First-principles data

PbTe(110)/ZnGeP2(110) by r²SCAN+rVV10 -> interfacial work of separation 0.558 J/m2, minimum interfacial distance 2.60 Å, interface dipole Δ -0.778 eV
R-3m PtCoO2(0001) on Fm-3m Cu(111) by r²SCAN+rVV10 -> interfacial work of separation 4.94 J/m2, minimum interfacial distance 2.39 Å, contact potential difference Φ(PtCoO2) − Φ(Cu) 0.210 eV
SiS2(100)/cubic HfO2(111) by r²SCAN+rVV10 -> interfacial work of separation 0.166 J/m2, minimum interfacial distance 3.18 Å, interface dipole Δ -0.170 eV
Pd7Se2(001)/PtCoO2(0001), coincidence cell 4 by r²SCAN+rVV10 -> interfacial work of separation 3.85 J/m2, minimum interfacial distance 2.36 Å, contact potential difference Φ(Pd7Se2) − Φ(PtCoO2) -0.348 eV
Ag(111)/TiSi(110) by r²SCAN+rVV10 -> interfacial work of separation 2.06 J/m2, minimum interfacial distance 2.55 Å, contact potential difference Φ(Ag) − Φ(TiSi) 0.322 eV
Sn(100)/TiGa3(101) by r²SCAN+rVV10 -> interfacial work of separation 1.73 J/m2, minimum interfacial distance 2.63 Å, contact potential difference Φ(Sn) − Φ(TiGa3) -0.369 eV
NiAs(10-10)/As2Te3(001) by r²SCAN+rVV10 (remark: this method failed a lab check: work of separation) -> interfacial work of separation 0.590 J/m2
Al(111)/NbO2(101) by r²SCAN+rVV10 (remark: this method failed a lab check: work of separation) -> interfacial work of separation 1.14 J/m2